BaAg2GeSSe3 [P1, no. 1] ([100] axis strained uniaxially by +2%) was studied in PET-OMat-S (machine-learned potential), where its lowest optical phonon at the zone centre (negative if imaginary) equals 34.04 cm⁻¹.

Within PET-MAD-S 1.6 (machine-learned potential), Ti3Mo3AgAl [R3, no. 146] is found to have a lowest optical phonon at the zone centre (negative if imaginary) of 116.1 cm⁻¹.

LiZrRhSi [F-43m, no. 216] was studied in PBEsol, where its lowest optical phonon at the zone centre (negative if imaginary) equals 212.1 cm⁻¹, its mean electronic relative permittivity equals 17.32, its mean lattice thermal conductivity at 300 K equals 13.46 W/(m K), its mean lattice thermal conductivity at 300 K with a single isotope of each element equals 13.82 W/(m K), its long-wavelength refractive index (mean over directions) equals 4.162 and its birefringence (extraordinary less ordinary index) equals 0.000.

CdPb2S3 [Immm, no. 71] ((001) biaxial strain, ε∥ = +1.6%, ε⊥ = 0) was studied in r²SCAN, where its lowest optical phonon at the zone centre (negative if imaginary) equals -65.93 cm⁻¹, its mean electronic relative permittivity equals 11.27 and its long-wavelength refractive index (mean over directions) equals 3.358.